Calculated properties

unpaired N bond backed by two Si near the interface of nitrided SiO2 on pseudomorphic Si0.75Ge0.25(110) strained to Si, 0.3 Å into the amorphous SiO2 from interface 2, total charge 0, reaction: N-H → bare N + H on a nearby anion | HISS + transition-state theory with a kT/h prefactor (remark: one path at one site in one model; not checked against measurements) | log10 of the ZPE-corrected forward rate constant in s⁻¹ at 125 °C: -17.5 | log10 of the ZPE-corrected forward rate constant in s⁻¹ at 400 °C: -4.8
C_3≡Si• defect near the interface of SiO2 on the polar faces of 4H-SiC, 0.8 Å into the 4H-SiC from interface 1, the Si face, (0001), of 4H-SiC against SiO2, total charge 0, reaction: Si-F + H2O → Si-OH + HF | r2SCAN+rVV10 + transition-state theory with a kT/h prefactor (remark: one path at one site in one model; not checked against measurements) | log10 of the ZPE-corrected forward rate constant in s⁻¹ at 125 °C: -19.2 | log10 of the ZPE-corrected forward rate constant in s⁻¹ at 400 °C: -5.9 | log10 of the backward rate constant in s⁻¹, including ZPE correction, at 125 °C: -14.2 | log10 of the backward rate constant in s⁻¹, including ZPE correction, at 400 °C: -2.9
Si dangling bond with mixed back-bonding (two O, one Si) near SiO2-covered Si(110), 1.4 Å into the amorphous SiO2 from interface 1, total charge 0, reaction: Si-H + HCl → Si-Cl + H2 | r2SCAN+rVV10 + transition-state theory with a kT/h prefactor (remark: one path at one site in one model; not checked against measurements) | log10 of the ZPE-corrected forward rate constant in s⁻¹ at 125 °C: -2.3 | log10 of the ZPE-corrected forward rate constant in s⁻¹ at 400 °C: 4.1
a Ge dangling bond (backed by three O) near the interface of GeO2 on Ge(110), 2.0 Å into the amorphous GeO2 from interface 2, total charge 0, reaction: Ge• + H2 → Ge-H + H | RPBE + transition-state theory with a kT/h prefactor (remark: one path at one site in one model; an end point may not be fully relaxed; not checked against measurements) | log10 of the ZPE-corrected forward rate constant in s⁻¹ at 125 °C: -5.2 | log10 of the ZPE-corrected forward rate constant in s⁻¹ at 400 °C: 2.4